{"formula": "TiTaRu2", "sg": "P4/mmm", "xc": "PBE", "remark": "without LO-TO splitting", "highest zone-center phonon frequency [cm⁻¹]": 264}
{"formula": "IrCo2", "sg": "P-3m1", "case": "uniaxial strain ε = +2.4% along [0001]", "xc": "r2SCAN", "remark": "not the ground state", "density of states within about 0.2 eV of the Fermi level [states/eV per atom]": 1.007, "mean Fermi velocity [10⁵ m/s]": 3.656, "spin polarisation near the Fermi level [%]": -58.31, "largest spin moment on one atom [μB]": 2.043}
{"formula": "TiMnS4", "sg": "P2_1/c", "xc": "PBEsol", "mean distance from the Ti site to its 6 nearest neighbours [Å]": 2.418}
{"formula": "geikielite (magnesium titanate)", "sg": "R-3", "case": "P = 2.5 GPa", "xc": "PBE", "remark": "doubtful", "hole mass (harmonic mean over directions) [m_e]": 2.329}
{"formula": "Mn2AuAl", "sg": "Pmmm", "case": "(001) plane strained biaxially by +1.5%, remaining dimensions unchanged", "xc": "PBE", "density of states within about 0.2 eV of the Fermi level [states/eV per atom]": 0.719, "mean Fermi velocity [10⁵ m/s]": 3.325, "spin polarisation near the Fermi level [%]": -48.13, "largest spin moment on one atom [μB]": 3.408}
{"formula": "Cd2ZnSe3", "sg": "P3m1", "case": "-0.75% biaxial strain in the (11-20) plane", "xc": "Stillinger-Weber (force field)", "volume [Å³ per atom]": 25.6}
{"formula": "ZrTi3N4Cl4", "sg": "Cmm2", "xc": "LDA", "remark": "doubtful: it includes the strain energy of another functional's geometry", "formation energy [eV per atom]": -1.91}
{"formula": "InAlMgO4", "sg": "R3m", "xc": "SevenNet-l3i5 (machine-learned potential)", "shear modulus (Hill average) [GPa]": 61.44, "Young's modulus (Hill average) [GPa]": 162.3, "elastic constant C11 [GPa]": 228.9, "elastic constant C12 [GPa]": 116.3, "elastic constant C13 [GPa]": 105.0, "elastic constant C33 [GPa]": 248.2}
{"formula": "NiAg3Al3", "sg": "Cm", "xc": "rSCAN", "theoretical band gap [eV]": 0.00}
{"formula": "W5MoN6", "sg": "P-6m2", "case": "+1% biaxial strain in the (0001) plane", "xc": "PET-OMat-S (machine-learned potential)", "energy relative to the unstrained cell [meV/atom]": 3.415, "mean in-plane stress, positive in tension [GPa]": 5.197}
{"formula": "In2Ga3P2As3", "sg": "Imm2", "xc": "PBEsol", "volume [Å³ per atom]": 23.7}
{"formula": "GaYN2", "sg": "P-4m2", "xc": "PBE", "bulk modulus [GPa]": 125}